Calculated properties

## LaNiGe2Sn [I4mm]
LDA results
density of states within about 0.2 eV of the Fermi energy: 0.270 states/eV per atom

## Co2N [Pnnm], +0.8% biaxial strain in the (001) plane
LDA (VWN) results
density of states within about 0.2 eV of the Fermi energy: 0.885 states/eV per atom

## AlB2-type NbB₂, [112̄0], [0001] shear strain component = +3.6%
WC results
density of states within about 0.2 eV of the Fermi energy: 0.343 states/eV per atom
mean magnitude of the group velocity on the Fermi surface: 8.099 10⁵ m/s

## β1-AlCu₃ [Fm3̄m]
MS-PBEl results
density of states within about 0.2 eV of the Fermi energy: 0.262 states/eV per atom
mean magnitude of the group velocity on the Fermi surface: 11.95 10⁵ m/s